DFT results

Within vdW-DF, the (010) surface of PtPdSi2 in Pmc21 (12.2 Å film) is found to have an E_vac − E_F of 4.64 eV. Mo2WTa2(1 0 0) in C2/m (13.0 Å film) was studied in AM05, where its E_vac − E_F equals 3.55 eV. The (100) surface of Ti2Si3Ge in C2 (8.5 Å film) was studied in optB88-vdW, where its E_vac − E_F equals 4.51 eV. Within DFT-LDA, a (100) film of Ti2SiGe (about 7 Å thick (on the ordered crystal's own axes), with V for the outermost Ti) is found to have an E_vac − E_F of 4.62 eV. Within GGA-PBE, Sn4Cu3Co(10-10) in P-3m1 (3.5 Å film) is found to have an E_vac − E_F of 4.20 eV. Within GGA-PBEsol, a Sb-on-Cr substitution in a sheet of Mn2CrO6 (1 in 4) is found to have an E_vac − E_F of 7.17 eV. Ni3Pt(1 0 0) in C2/m (8.5 Å film) was studied in GGA-PBE, where its E_vac − E_F equals 5.22 eV. Within r2SCAN+rVV10, the (11-20) surface of PtNi2CuAl6 in P3m1 (6.1 Å film) is found to have an E_vac − E_F of 4.82 eV.